Relaxed structures from a DFT study of S on P's site at the P core of the 30° Shockley partial in InP (F-43m)

They can include metastable forms and reference structures, such as a clean host or a free molecule. Learned potentials proposed many of the starting structures, and made any amorphous part.

The defect in the dipole's cell (In288P287S, charge -1), relaxed in r2SCAN:
576
Lattice="22.3452 -20.4671 0.9988 21.172 20.4671 -0.9253 0 0 16.707" pbc="T T T"
P 13.011 9.788 -0.412
In 27.556 7.234 -0.254
P 27.526 9.792 -0.251
In 15.438 10.629 -0.279
In 29.92 10.679 -0.332
P 17.892 6.379 -0.234
P 25.15 6.38 -0.197
In 20.311 7.223 -0.196
P 20.291 9.782 -0.208
In 22.706 10.634 -0.2
P 15.472 13.191 -0.25
P 22.72 13.193 -0.156
In 17.896 14.04 -0.169
In 25.13 14.053 -0.184
P 17.971 16.597 -0.073
P 25.18 16.611 -0.099
In 15.694 0.424 0.034
In 20.396 17.465 -0.048
P 13.288 -0.438 0.119
In 27.998 -2.981 0.228
In 13.479 -2.989 0.287
P 32.978 -3.743 0.365
In 11.131 -6.367 0.52
In 32.953 -6.323 0.479
P 8.738 -7.242 0.637
P 11.086 -3.804 0.568
In 6.418 -2.996 0.774
In 35.419 -2.93 0.85
P 6.642 -0.441 0.929
In 4.24 0.434 1.002
P 42.955 -0.444 1.109
In 40.565 0.424 1.174
P 4.434 2.99 1.246
P 35.62 -0.398 1.285
In 6.877 3.824 1.307
P 6.931 6.388 1.409
In 35.927 3.885 1.522
P 35.972 6.436 1.56
In 9.367 7.205 1.604
P 11.858 2.904 1.716
P 33.522 3.126 1.69
In 31.148 7.295 1.704
P 31.132 9.841 1.734
In 11.799 10.671 1.658
In 14.274 3.797 1.842
P 14.238 6.365 1.758
P 28.765 6.389 1.827
In 16.661 7.217 1.844
P 16.655 9.779 1.819
In 26.318 10.635 1.846
P 19.182 2.974 1.941
In 28.827 3.829 1.885
P 21.527 6.376 1.898
In 23.938 7.225 1.891
P 23.91 9.781 1.885
In 19.076 10.629 1.879
P 19.099 13.189 1.921
P 26.317 13.189 1.894
In 21.516 14.046 1.94
P 31.265 -0.455 1.973
P 26.429 2.97 1.951
In 21.594 3.82 1.959
P 21.58 16.605 2.035
In 23.996 17.476 2.01
P 16.936 -0.433 2.119
P 24.177 -0.443 2.096
In 19.333 0.421 2.091
In 26.576 0.415 2.062
In 12.023 0.368 2.215
P 19.532 -17.484 2.303
In 21.941 -16.622 2.255
P 22.01 -14.063 2.338
In 24.426 -13.211 2.342
In 21.996 -6.393 2.332
P 21.93 -3.839 2.251
P 29.235 -3.84 2.349
In 17.08 -2.985 2.276
In 24.343 -2.994 2.26
In 33.508 0.66 2.332
In 17.202 -13.194 2.399
P 24.448 -10.652 2.369
P 17.205 -10.641 2.425
In 19.612 -9.794 2.374
In 26.871 -9.81 2.413
P 19.586 -7.24 2.35
P 26.86 -7.25 2.378
In 14.748 -6.392 2.434
P 14.686 -3.841 2.374
In 31.654 -2.952 2.389
In 12.37 -9.791 2.547
In 29.282 -6.398 2.453
P 31.731 -10.684 2.552
P 12.346 -7.24 2.578
P 34.167 -7.219 2.595
In 9.937 -2.934 2.737
In 7.547 -6.417 2.752
In 36.602 -6.401 2.826
P 7.567 -3.875 2.842
P 36.662 -3.842 2.921
In 39.11 -3.011 3.021
P 3.013 -0.429 3.076
In 0.616 0.431 3.143
In 7.846 0.429 3.059
P 39.369 -0.462 3.243
In 36.979 0.37 3.355
P 8.082 2.978 3.411
P 10.079 -0.545 3.514
P 37.1 2.954 3.573
In 10.552 3.721 3.737
P 10.579 6.313 3.717
In 34.773 7.276 3.659
In 32.38 3.988 3.805
P 32.345 6.516 3.796
In 12.995 7.206 3.825
P 13.008 9.783 3.766
In 29.925 10.65 3.843
P 17.891 6.376 3.943
In 27.556 7.233 3.918
P 27.524 9.786 3.924
In 15.432 10.632 3.897
P 15.46 13.197 3.927
P 15.54 2.956 3.954
P 30.036 2.967 3.96
In 17.951 3.819 4.015
In 25.216 3.819 4.032
P 25.151 6.376 3.976
In 20.309 7.222 3.981
P 20.288 9.779 3.968
In 22.702 10.631 3.977
P 22.713 13.189 4.021
In 17.885 14.04 4.011
In 25.122 14.049 3.992
In 30.123 0.387 4.1
P 22.815 2.968 4.054
P 17.95 16.599 4.116
P 25.168 16.606 4.085
In 20.372 17.467 4.13
P 27.734 -0.453 4.188
P 20.573 -0.437 4.176
In 15.76 0.407 4.227
In 22.968 0.415 4.17
P 23.138 -17.477 4.339
In 25.562 -16.619 4.339
In 20.713 -2.988 4.329
P 13.39 -0.451 4.302
In 18.319 -16.632 4.399
P 25.635 -14.059 4.43
In 20.799 -13.212 4.43
P 23.211 -7.245 4.428
In 18.375 -6.394 4.438
P 18.313 -3.841 4.356
P 25.567 -3.848 4.368
In 27.986 -2.996 4.411
P 18.391 -14.069 4.474
In 28.063 -13.217 4.494
P 20.816 -10.652 4.46
P 28.094 -10.651 4.512
In 15.999 -9.798 4.521
In 23.23 -9.802 4.454
P 15.973 -7.248 4.505
In 25.63 -6.404 4.455
P 32.991 -3.731 4.539
In 13.498 -2.993 4.484
P 13.595 -10.647 4.607
In 30.522 -9.799 4.622
P 30.535 -7.224 4.562
In 11.161 -6.445 4.713
In 32.955 -6.315 4.654
P 8.749 -7.274 4.817
P 11.136 -3.913 4.764
In 6.401 -2.981 4.946
In 35.457 -2.972 5.02
P 6.547 -0.424 5.107
In 33.591 0.653 5.129
In 4.175 0.443 5.202
P 42.899 -0.439 5.283
In 40.505 0.425 5.369
P 4.414 2.997 5.435
P 35.835 -0.473 5.487
In 6.858 3.834 5.492
P 6.922 6.395 5.597
In 35.952 3.892 5.676
P 35.978 6.44 5.735
In 9.362 7.203 5.777
In 11.796 10.67 5.832
P 11.825 2.86 5.88
P 33.564 3.103 5.862
P 14.226 6.339 5.931
In 31.141 7.289 5.907
P 31.132 9.829 5.921
In 14.256 3.763 6.007
In 28.815 3.827 6.028
P 28.757 6.385 6.001
In 16.649 7.204 6.017
P 16.647 9.768 5.992
In 26.314 10.621 6.021
P 19.198 2.974 6.113
P 26.419 2.967 6.125
In 21.605 3.822 6.135
P 21.53 6.376 6.073
In 23.941 7.221 6.065
P 23.905 9.775 6.061
In 19.069 10.619 6.054
P 19.092 13.179 6.095
P 26.305 13.173 6.068
In 21.506 14.039 6.114
P 31.467 -0.384 6.177
P 21.56 16.597 6.207
In 23.968 17.472 6.18
P 17.029 -0.446 6.286
P 24.151 -0.447 6.284
In 19.401 0.425 6.267
In 26.54 0.413 6.261
In 21.925 -16.618 6.431
P 21.927 -3.84 6.431
In 17.12 -2.996 6.449
In 24.338 -2.997 6.44
In 12.028 0.319 6.356
P 19.514 -17.482 6.479
P 22.003 -14.059 6.514
In 24.42 -13.204 6.517
P 24.448 -10.644 6.545
P 19.584 -7.24 6.531
In 21.994 -6.395 6.511
P 14.741 -3.878 6.534
P 29.26 -3.816 6.524
In 17.208 -13.193 6.574
P 17.205 -10.64 6.605
In 19.612 -9.795 6.552
In 26.872 -9.801 6.592
P 26.867 -7.239 6.556
In 14.774 -6.425 6.608
In 29.292 -6.38 6.63
In 31.683 -2.908 6.565
P 31.729 -10.686 6.729
In 12.391 -9.867 6.722
P 12.396 -7.335 6.739
P 34.163 -7.221 6.772
In 7.535 -6.448 6.914
In 9.95 -3.124 6.901
In 36.597 -6.405 7.015
P 7.536 -3.906 7.009
P 36.647 -3.847 7.127
In 39.086 -2.995 7.208
P 2.937 -0.433 7.25
In 0.563 0.439 7.31
In 7.651 0.42 7.252
P 39.309 -0.441 7.458
In 36.918 0.454 7.605
P 8.081 2.947 7.585
P 9.912 -0.652 7.719
P 37.096 3.01 7.765
In 34.771 7.251 7.848
In 10.561 3.713 7.908
P 10.574 6.303 7.889
P 13.005 9.78 7.939
In 32.364 3.896 7.956
P 32.354 6.447 7.966
In 12.993 7.202 7.994
In 29.915 10.642 8.019
P 15.553 2.962 8.119
P 29.997 2.996 8.128
P 17.894 6.379 8.116
In 27.553 7.218 8.099
P 20.286 9.778 8.145
P 27.519 9.773 8.101
In 15.433 10.623 8.073
P 15.464 13.186 8.103
In 30.175 0.449 8.209
P 22.819 2.967 8.235
In 17.963 3.824 8.181
In 25.222 3.819 8.213
P 25.147 6.374 8.156
In 20.312 7.222 8.156
In 22.7 10.627 8.152
P 22.703 13.183 8.197
In 17.888 14.036 8.184
In 25.111 14.036 8.164
P 27.78 -0.437 8.338
In 15.827 0.419 8.346
P 17.954 16.594 8.282
P 25.136 16.59 8.252
In 20.374 17.464 8.309
P 13.484 -0.491 8.364
P 20.574 -0.437 8.383
In 22.966 0.415 8.37
P 23.121 -17.472 8.515
In 25.543 -16.606 8.517
P 18.32 -3.845 8.549
P 25.575 -3.839 8.545
In 20.718 -2.989 8.515
In 18.327 -16.618 8.585
P 25.626 -14.049 8.608
In 20.8 -13.205 8.611
P 20.817 -10.646 8.639
In 23.231 -9.798 8.632
P 23.214 -7.24 8.607
In 18.377 -6.398 8.625
In 25.633 -6.397 8.632
In 13.551 -3.032 8.623
In 27.995 -2.982 8.582
P 18.391 -14.058 8.656
In 28.056 -13.215 8.678
P 28.091 -10.65 8.693
In 15.995 -9.81 8.707
P 15.977 -7.258 8.697
P 30.531 -7.227 8.739
P 32.978 -3.741 8.719
P 13.594 -10.669 8.812
In 30.519 -9.802 8.798
In 11.186 -6.574 8.844
In 32.952 -6.321 8.832
P 11.235 -4.064 8.852
P 8.743 -7.285 8.985
In 6.359 -3.005 9.104
In 35.419 -2.928 9.204
P 6.388 -0.447 9.274
In 4.056 0.467 9.372
P 42.919 -0.444 9.475
In 40.537 0.425 9.533
P 35.626 -0.397 9.64
P 4.403 3.004 9.607
In 6.865 3.816 9.666
P 6.923 6.379 9.776
In 35.928 3.884 9.883
P 35.971 6.434 9.932
P 9.972 -0.649 9.974
P 11.896 2.914 10.042
P 33.522 3.126 10.047
In 9.363 7.196 9.952
In 11.796 10.668 10.008
P 14.246 6.377 10.102
In 31.147 7.283 10.06
P 31.134 9.827 10.091
In 14.306 3.817 10.174
In 28.826 3.824 10.241
P 28.763 6.383 10.183
In 16.669 7.223 10.194
In 23.94 7.223 10.244
P 16.656 9.783 10.172
P 23.909 9.779 10.237
In 19.076 10.629 10.233
In 26.317 10.629 10.195
P 26.314 13.183 10.236
P 31.267 -0.454 10.329
P 19.189 2.975 10.291
P 26.427 2.968 10.308
In 21.599 3.821 10.311
P 21.528 6.377 10.251
P 19.093 13.188 10.275
In 21.508 14.042 10.294
In 12.26 0.392 10.392
In 26.576 0.414 10.424
P 21.561 16.599 10.389
In 23.971 17.468 10.36
P 16.975 -0.437 10.479
P 24.177 -0.442 10.466
In 19.363 0.425 10.457
In 21.925 -16.615 10.614
P 21.932 -3.838 10.616
In 17.116 -2.989 10.632
In 24.344 -2.994 10.619
P 19.519 -17.482 10.659
P 22.001 -14.057 10.694
In 24.417 -13.204 10.7
P 24.444 -10.646 10.725
In 19.611 -9.795 10.734
P 19.587 -7.239 10.717
P 26.857 -7.246 10.734
In 21.997 -6.393 10.692
P 14.731 -3.865 10.726
P 29.233 -3.839 10.703
In 31.654 -2.952 10.744
In 33.512 0.659 10.688
In 17.202 -13.195 10.76
P 17.204 -10.641 10.792
In 26.867 -9.806 10.772
In 14.767 -6.417 10.789
In 29.28 -6.396 10.808
In 9.977 -3.107 10.83
P 31.729 -10.691 10.904
In 12.387 -9.849 10.92
P 12.382 -7.309 10.949
P 34.165 -7.222 10.948
In 7.544 -6.428 11.082
P 7.567 -3.879 11.149
In 36.599 -6.403 11.181
In 7.834 0.4 11.208
P 36.659 -3.843 11.276
In 39.106 -3.012 11.381
P 2.932 -0.439 11.459
In 0.557 0.438 11.521
P 39.368 -0.464 11.613
In 36.979 0.368 11.718
P 8.144 2.915 11.736
P 37.098 2.952 11.934
In 34.773 7.285 12.035
In 10.602 3.721 12.071
P 10.588 6.308 12.063
P 13.009 9.787 12.117
In 32.382 3.99 12.162
P 32.346 6.519 12.156
In 13.004 7.212 12.172
In 29.926 10.659 12.191
P 15.541 2.972 12.301
P 30.038 2.969 12.317
P 17.895 6.379 12.295
P 25.152 6.378 12.331
In 20.313 7.223 12.334
In 27.557 7.237 12.272
P 20.292 9.781 12.322
P 27.526 9.792 12.277
In 15.435 10.635 12.251
In 22.707 10.633 12.33
P 15.461 13.199 12.281
In 25.13 14.051 12.336
P 22.811 2.969 12.411
In 17.96 3.821 12.364
In 25.215 3.821 12.387
P 22.72 13.192 12.371
In 17.887 14.041 12.368
P 25.184 16.609 12.418
P 27.737 -0.452 12.546
In 15.73 0.423 12.531
In 22.958 0.416 12.539
In 30.126 0.389 12.457
P 17.953 16.599 12.474
In 20.377 17.465 12.493
P 13.333 -0.457 12.571
P 20.558 -0.434 12.561
P 23.126 -17.472 12.695
In 25.55 -16.609 12.7
P 18.309 -3.835 12.734
P 25.568 -3.846 12.726
In 20.712 -2.986 12.695
In 18.315 -16.631 12.76
P 18.39 -14.069 12.835
P 25.628 -14.052 12.789
In 20.797 -13.211 12.791
P 20.816 -10.651 12.819
In 23.229 -9.801 12.812
P 23.212 -7.244 12.787
In 18.373 -6.389 12.804
In 25.631 -6.401 12.812
In 13.507 -3.007 12.791
In 27.987 -2.995 12.768
In 28.06 -13.22 12.856
P 28.094 -10.654 12.868
In 15.997 -9.791 12.888
P 15.969 -7.239 12.882
P 30.535 -7.227 12.914
P 32.99 -3.733 12.893
P 13.593 -10.635 13.007
In 30.522 -9.802 12.974
In 11.149 -6.417 13.006
In 32.955 -6.318 13.008
P 11.118 -3.859 12.981
P 8.745 -7.259 13.157
In 6.416 -2.978 13.262
In 35.456 -2.974 13.376
P 6.631 -0.419 13.358
In 4.228 0.435 13.493
In 33.592 0.653 13.486
P 42.899 -0.443 13.676
In 40.505 0.423 13.743
P 35.834 -0.476 13.847
P 4.441 2.987 13.771
In 6.897 3.794 13.822
P 6.938 6.364 13.939
In 35.952 3.893 14.036
P 35.98 6.442 14.101
In 9.369 7.197 14.125
P 11.866 2.921 14.241
P 33.564 3.103 14.219
In 11.798 10.669 14.186
P 14.24 6.373 14.284
In 31.143 7.311 14.261
P 16.657 9.782 14.346
P 31.129 9.855 14.277
In 14.292 3.811 14.363
In 28.816 3.837 14.383
P 21.529 6.375 14.429
P 28.761 6.397 14.356
In 16.666 7.221 14.371
In 23.94 7.224 14.42
P 23.911 9.781 14.415
In 19.079 10.629 14.408
In 26.32 10.633 14.375
P 19.106 13.187 14.448
P 26.313 13.189 14.417
P 31.469 -0.384 14.532
P 19.183 2.974 14.472
P 26.42 2.972 14.479
In 21.596 3.818 14.491
In 21.522 14.047 14.468
In 24.009 17.478 14.529
P 24.151 -0.446 14.643
In 19.323 0.422 14.628
In 26.54 0.418 14.617
P 21.593 16.605 14.559
S 9.901 -0.618 14.672
P 16.915 -0.426 14.655
In 12.188 0.418 14.674
P 19.515 -17.484 14.836
In 21.926 -16.62 14.792
P 21.926 -3.839 14.793
In 17.083 -2.978 14.808
In 24.338 -2.995 14.798
P 22.004 -14.061 14.872
In 17.209 -13.189 14.933
In 24.419 -13.205 14.879
P 24.45 -10.645 14.902
In 19.613 -9.793 14.91
In 26.872 -9.8 14.946
P 19.585 -7.238 14.891
P 26.87 -7.238 14.909
In 21.995 -6.394 14.869
P 14.685 -3.834 14.902
P 29.262 -3.818 14.878
In 31.684 -2.909 14.92
P 17.206 -10.636 14.966
In 14.745 -6.389 14.967
In 29.294 -6.381 14.983
P 31.731 -10.691 15.08
In 12.366 -9.773 15.091
P 12.335 -7.215 15.115
P 34.164 -7.222 15.125
In 9.949 -3.095 15.129
In 7.541 -6.423 15.262
P 7.545 -3.871 15.341
In 36.598 -6.406 15.37
P 36.649 -3.848 15.482
In 7.762 0.436 15.526
In 39.089 -2.997 15.566
P 3.044 -0.429 15.595
In 0.643 0.43 15.668
P 39.308 -0.445 15.824
P 8.134 2.947 15.934
In 36.918 0.451 15.964
P 37.1 3.006 16.119
P 10.583 6.322 16.245
In 34.763 7.282 16.197
In 10.597 3.74 16.286
In 32.365 3.906 16.308
P 32.354 6.459 16.318
In 13.003 7.212 16.357
P 15.532 2.972 16.485
P 29.999 3.001 16.48
In 17.952 3.821 16.544
In 30.177 0.453 16.56
P 22.815 2.969 16.589
In 25.22 3.823 16.566
P 20.544 -0.436 16.723
P 27.785 -0.436 16.689
In 22.944 0.415 16.716
P 23.146 -17.477 16.863
In 18.331 -16.621 16.941
In 25.571 -16.622 16.864
P 18.294 -3.835 16.899
P 25.579 -3.84 16.897
In 20.699 -2.987 16.866
P 18.396 -14.061 17.01
P 25.638 -14.062 16.958
In 20.803 -13.207 16.967
In 28.066 -13.223 17.018
P 28.095 -10.657 17.038
P 20.822 -10.648 16.993
In 23.235 -9.799 16.987
P 15.958 -7.237 17.047
P 23.218 -7.241 16.96
In 18.364 -6.39 16.974
In 25.637 -6.397 16.985
In 15.989 -9.791 17.058
In 30.522 -9.804 17.149
P 30.533 -7.23 17.091
P 13.581 -10.63 17.156
